Within HSE06 hybrid DFT, F-decorated O vacancy near the interface of amorphous La$_{2}$O$_{3}$ on amorphous SiO$_{2}$ (2.4 Å into the a-La$_{2}$O$_{3}$ from interface 1) (remark: one site in one model; a lower structure may be missing; not checked against measurements) is found to have a binding energy (positive if bound) relative to interstitial F 5.2 Å into the amorphous La2O3 (Fermi level at the VBM of amorphous La2O3) of 1.09 eV and a binding energy (positive if bound) relative to interstitial F 5.2 Å into the amorphous La2O3 (Fermi level at mid-gap of amorphous La2O3) of 1.09 eV.